Computed values

Sn4GeSiO8 [P3m1, #156] | DFT (PBEsol) | density: 5.228 g/cm^3 | nearest-neighbor distance averaged over all atoms: 1.941 Å | lattice parameter a: 6.749 Å | cell parameter along the c axis: 5.666 Å | average Sn-site bond length (6 nearest neighbors): 2.505 Å
rock salt SrO [Fm-3m, #225], -2% uniaxial strain along [001] | DFT (PBEsol) | density: 5.145 g/cm^3 | nearest-neighbor distance averaged over all atoms: 2.516 Å | shortest O–X distance (X in the first shell): 2.516 Å | longest O bond length in the first coordination shell: 2.578 Å | mean ε_trans: 0.430 %; vs lab value: unstrained SrO (Fm-3m): density = 5.02 g/cm³